DFT (PBEsol) predicts that Ba2Zn6Sn3 [P31m] has a length of lattice vector a of 8.149 Å and a lattice constant c of 4.527 Å.